EAM (force field) run on NiAu4 in I4/m, (110) surface, 13.4 Å film finished: γ_surf = 1.3 J/m^2
r²SCAN+D3(BJ) run on K2CsAsO4 in I-42m, no. 121, (100) facet, 12.7 Å thin film finished: γ_surf = 0.5 J/m^2
DFT-r2SCAN run on Ti6MoCo5 in Cmmm, (010) surface, 6.3 Å film finished: γ_surf = 2.2 J/m^2
PET-OMat-S (machine-learned potential) run on Pd6Ca8Sr in R-3, no. 148, (0001) facet, 12.0 Å thin film finished: γ_surf = 0.4 J/m^2
DFT-PBEsol run on GaBa2Se in Cmcm, no. 63, (001) facet, 6.8 Å thin film finished: γ_surf = 0.6 J/m^2
optB88-vdW run on La2GeS5 in Pbam, no. 55, (100) facet, 3.9 Å thin film (remark: doubtful: it includes the strain energy of another functional's geometry) finished: γ_surf = 0.8 J/m^2
DFT (LDA) run on barite-type TlO4Cl, (001) facet, 7.5 Å thin film (remark: doubtful: it includes the strain energy of another functional's geometry) finished: γ_surf = 0.1 J/m^2
BLYP run on BiAgSr in R-3m, no. 166, (11-20) facet, 10.0 Å thin film (remark: doubtful: it includes the strain energy of another functional's geometry) finished: γ_surf = 0.4 J/m^2
r²SCAN+D3(BJ)-ATM run on cubic magnesium peroxide, (110) facet, 3.4 Å thin film finished: γ_surf = 1.7 J/m^2
DFT-PBEsol run on CdNaAs in Pnma, no. 62, (001) facet, 8.0 Å thin film finished: γ_surf = 0.5 J/m^2
r²SCAN+D4 run on AuCa2N in Cmcm, no. 63, (110) facet, 6.8 Å thin film (remark: doubtful: it includes the strain energy of another functional's geometry) finished: γ_surf = 1.2 J/m^2
WC run on Al4ScY5 in P4/mmm, no. 123, (110) facet, 7.5 Å thin film (remark: doubtful: it includes the strain energy of another functional's geometry) finished: γ_surf = 1.3 J/m^2
r²SCAN+rVV10 run on Ti3ZrN4 in I4/mmm, no. 139, (100) facet, 6.5 Å thin film finished: γ_surf = 1.7 J/m^2
r²SCAN-L run on Sn2Ta in P6422, no. 181, (0001) facet, 14.8 Å thin film (remark: doubtful: it includes the strain energy of another functional's geometry) finished: γ_surf = 1.1 J/m^2
rMS-RPBEl run on MgCa2O3 in Immm, no. 71, (001) facet, 4.9 Å thin film (remark: doubtful: it includes the strain energy of another functional's geometry) finished: γ_surf = 1.4 J/m^2
mBEEF run on Al3GaInSb5 in Imm2, no. 44, (010) facet, 4.4 Å thin film (remark: doubtful: it includes the strain energy of another functional's geometry) finished: γ_surf = 0.5 J/m^2
DFT-PBEsol run on Zn2IrTi in P21/m, no. 11, (010) facet, 8.5 Å thin film finished: γ_surf = 1.8 J/m^2
HISS run on Zn6Zr5Y in Immm, no. 71, (001) facet, 7.1 Å thin film (remark: doubtful: it includes the strain energy of another functional's geometry) finished: γ_surf = 1.9 J/m^2
r²SCAN+D3(BJ) run on BaMgBiH in P4/nmm, (100) surface, 9.4 Å film finished: γ_surf = 0.8 J/m^2
DFT-PBEsol run on In3Se2S2 in C2/m, no. 12, (010) facet, 5.8 Å thin film finished: γ_surf = 0.5 J/m^2
SevenNet-0 (machine-learned potential) run on InBa4O in I41/a, no. 88, (001) facet, 13.5 Å thin film finished: γ_surf = 0.1 J/m^2
SevenNet-l3i5 (machine-learned potential) run on Rh2LaP2 in P4/nmm, no. 129, (100) facet, 10.4 Å thin film finished: γ_surf = 1.0 J/m^2
HISS run on CoTi4Ge3 in I4/mcm, no. 140, (101) facet, 4.4 Å thin film (remark: doubtful: it includes the strain energy of another functional's geometry) finished: γ_surf = 1.8 J/m^2
DFT-HSE06 run on NiCr4 in Fmmm, no. 69, (010) facet, 7.7 Å thin film (remark: doubtful: it includes the strain energy of another functional's geometry) finished: γ_surf = 3.3 J/m^2